First-principles data

LaNiAlSb(100) surface (Pmn2_1), slab thickness = 8.5 Å by PBE -> surface energy σ 0.79 J m-2
InN(110) surface (F-43m), slab thickness = 3.5 Å by PBE (remark: doubtful: it includes the strain energy of another functional's geometry) -> surface energy σ 1.16 J m-2